DFT results

Compound & System & Theory & Position of the reacted slab's lowest empty electronic state relative to E$_{vac}$ after release of any product gas [eV] \\
\hline
α-cristobalite SiO$_2$(101) with a single-silanol surface concentration of 4.9 × 10¹⁴ cm⁻² & reaction O-Al(OMe)2* + H2O → O-Al(OH)(OMe)* + MeOH (co-reactant's ligand exchange; following O-H* + Al(OMe)3 → O-Al(OMe)2* + MeOH; the grafted Al is bonded to one O and one OH of the surface), computational cell spanning 1.63 nm^2 & HSE06-D3(BJ)//r²SCAN+rVV10 & -1.72 \\